pristine tantalum (110) substrate, surface Ta atom (bonded to H and 10 Ta; level with the adsorbate-free surface's top heavy atom; one of 4 alike) beside the adsorbed product of the step SiH3* → SiH2* + H* (earlier: SiH4 dissociates at its bond to H), adsorbate coverage of 0.81 per nm² by RPBE ΔSCF on r2SCAN+rVV10 geometries (remark: its lab check passed, but had no case like this; the product may have lower forms) -> Ta 4f7/2 BE (vs. E_F, one-point calibration to experiment) 21.89 eV, ΔE_B(Ta 4f7/2) relative to the substrate line 0.32 eV
distorted cubic TaN(100) without adsorbates, surface Ta atom (bonded to 5 N, and to Cl of the adsorbate; 0.6 Å below the adsorbate-free surface's top heavy atom; one of 4 alike) beside reacted SnCl4 (split into Cl2Sn (on Ta) and 2 × Cl (on Ta)), adsorbate coverage of 0.65 per nm² by RPBE ΔSCF on r2SCAN+rVV10 geometries (remark: its lab check passed, but had no case like this; the thin slab distorts; the surface is metastable, as it has a lower form; the slab is probably too thin, so it may be 0.4 eV off; its calibration, in a metal, may not carry over; other products may be lower) -> Ta 4f7/2 BE (vs. E_F, one-point calibration to experiment) 23.90 eV